We ran HSE06-D3(BJ)//r2SCAN+rVV10 with a CCSD(T) cluster correction on the reaction O-Si(SiCl3)Cl2* + N2H4 → O-Si(SiCl3)Cl(NHNH2)* + HCl (co-reactant's ligand exchange; following O-H* + Si2Cl6 → O-Si(SiCl3)Cl2* + HCl; the grafted Si is bonded to one O of the surface; SiCl3 = trichlorosilyl) on (101)-oriented alpha-cristobalite SiO2 with a silanol number of 4.9 OH/nm2 (all single silanols) (computational cell spanning 1.63 nm^2) (remark: not checked against measurements) and found that its pre-reaction adsorption energy (negative = energetically favorable) is -0.97 eV, its reaction energy from separated reactants to separated products is 0.01 eV, its energy change on going from infinitely separated reactants to surface-bound products, before any desorb is -0.24 eV and its gaseous product desorption energy is 0.25 eV.

We ran HSE06-D3(BJ)//r2SCAN+rVV10 on the etch step (*N)Si(OH)3 + H2O(g) → *NH + Si(OH)4(g) (H2O breaking the last Si-N back bond, with a neighbouring group of the surface as the proton's relay; once the site has reacted with 2 H2O) on a-Si3N4 surface model with 4.3 NH2 sites and 4.3 NH sites per nm² (Si site with initial Si-O bond lengths of 1.62, 1.64 and 1.64 Å and Si-N of 1.75 Å, cleavage of the 1.75 Å bond, 1.16 nm² surface cell) (remark: not checked against measurements; one patch of a glass that a learned potential made; one site of one small amorphous model; the surface is metastable, as it has a lower form) and found that its energy of adsorption before reaction (negative = favourable) is -0.58 eV.

We ran RPBE//r2SCAN+rVV10 on the reaction Ge-H* + SiH(NMe2)3 → Ge-SiH(NMe2)2* + HNMe2 (ligand exchange on a hydrogen-ended surface) on H-covered Ge(100)-(2×1) at 1 ML (one H per dimer atom) (1.28 nm² simulation cell) (remark: not checked against measurements) and found that its ΔE_ads before reaction (negative if bound) is 0.44 eV, its reaction energy from separated reactants to separated products is 0.52 eV and its reaction energy excluding product desorption (separated reactants to adsorbed products) is 1.21 eV.

We ran r2SCAN+rVV10 on the reaction Si-H* + Ni(acac)2 → Si-Ni(acac)* + Hacac (ligand exchange on a hydrogen-ended surface) on Si(100)-(2×1), with one H on each dimer atom (1.18 nm² cell) (remark: not checked against measurements) and found that its ΔE_ads before reaction (negative if bound) is -0.67 eV, its reaction energy from separated reactants to separated products is 0.75 eV, its reaction energy excluding product desorption (separated reactants to adsorbed products) is 0.00 eV and its product desorption energy is 0.74 eV.

We ran HSE06-D3(BJ)//r2SCAN+rVV10 on the reaction O-H* + SnCl4 → O-SnCl3* + HCl (first ligand exchange) on hydroxylated α-Al2O3(0001), with 15.3 bridging OH per nm² (1.37 nm² cell) (remark: not checked against measurements) and found that its pre-reaction adsorption energy (negative = energetically favorable) is -1.50 eV, its reaction energy from separated reactants to separated products is -0.76 eV, its overall reaction energy at the most favourable site found (isolated reactants → isolated products) is -1.22 eV, its energy change on going from infinitely separated reactants to surface-bound products, before any desorb is -1.20 eV and its gaseous product desorption energy is 0.44 eV.

We ran HSE06-D3(BJ)//r2SCAN+rVV10 on the etch step H2O2(g) → H2O (near the surface, with no covalent bond to it) + O (on the site's own Ge and its neighbour Si), with the surface's Ge-Si (the named bond) parted (the first reaction of H2O2 near the Ge-Si dimer bond of (*Si)2(*SiH)GeH) on Si0.5Ge0.5(100)-(2×1), with one H on each dimer atom (near the site: one Si atom starts bonded to H at 1.49, Ge at 2.38, Ge at 2.39, Ge at 2.44 Å, 1.22 nm² cell) (remark: not checked against measurements; one random arrangement of the alloy) and found that its adsorption energy of the reactant in the initial state, negative when bound is -0.22 eV and its reaction energy from the separated reactants to the product is -4.58 eV.

We ran r2SCAN+rVV10 on the reaction NH3(g) + CH3* → NH2* + CH4(g) (exchange with a surface group; the molecule's H atom bonds to the surface group's C atom, and the rest of the molecule stays on the surface) at a surface Ga atom on otherwise H-terminated GaN(0001) under −1.5% in-plane strain (75% H coverage of the top-layer atoms, H bonded to a neighbouring Ga, lateral cell area 1.02 nm²) (remark: not checked against measurements) and found that its ΔE_ads before reaction (negative if bound) is -1.98 eV, its reaction energy from separated reactants to separated products is -0.82 eV and its reaction energy excluding product desorption (separated reactants to adsorbed products) is -0.68 eV.

When the reaction O-H* + SiH3(NiPr2) → O-SiH3* + HNiPr2 (first ligand exchange) on AlN(10-10), with one OH on each top Al and one H on each top N (0.93 nm² cell) is calculated with r2SCAN+rVV10 (remark: not checked against measurements), the ΔE_ads before reaction (negative if bound) is -0.67 eV, the reaction energy from separated reactants to separated products is -0.80 eV, the reaction energy excluding product desorption (separated reactants to adsorbed products) is -1.46 eV and the product desorption energy is 0.65 eV.

We ran r2SCAN+rVV10 on the ligand transfer O* + Hacac → O-H* + acac*, which hands acac to a top Ni atom (originally bonded to 5 O) on clean NiO(100) surface (in-plane supercell area: 1.38 nm2) (remark: not checked against measurements) and found that its adsorption energy of the reactant in the initial state, negative when bound is -1.29 eV and its reaction energy from the separated reactants to the product is -1.41 eV.

When the reaction O-H* + ZnMe2 → O-ZnMe* + CH4 (first ligand exchange) on hydroxylated monoclinic HfO2(-111), with 2.3 terminal OH and 2.3 bridging OH per nm² (1.31 nm² cell) is calculated with rev-vdW-DF2//r2SCAN+rVV10 (remark: not checked against measurements; includes a rearrangement of the surface; the reference surface relaxed to a lower form), the pre-reaction adsorption energy (negative = energetically favorable) is -0.90 eV.

When the ligand transfer F* + AlF(CH3)2 → CH3* + AlF2(CH3), which hands CH3 to a top Li atom (originally bonded to 5 F) on (100)-oriented LiF surface (in-plane supercell area: 1.18 nm2) is calculated with RPBE//r2SCAN+rVV10 (remark: not checked against measurements), the adsorption energy of the reactant in the initial state, negative when bound is -0.60 eV and the reaction energy from the separated reactants to the separated products is 1.69 eV.

When the ligand transfer Cl* + BBr3 → Br* + BClBr2, which hands Br to a top Ni atom (originally bonded to 5 Cl) on (10-14)-oriented NiCl2 surface (in-plane supercell area: 1.44 nm2) is calculated with RPBE//r2SCAN+rVV10 (remark: not checked against measurements), the adsorption energy of the reactant in the initial state, negative when bound is 0.21 eV, the reaction energy from the separated reactants to the separated products is -0.20 eV, the E(adsorbed products) − E(separated reactants) is 0.10 eV and the E_des of the gaseous product is -0.30 eV.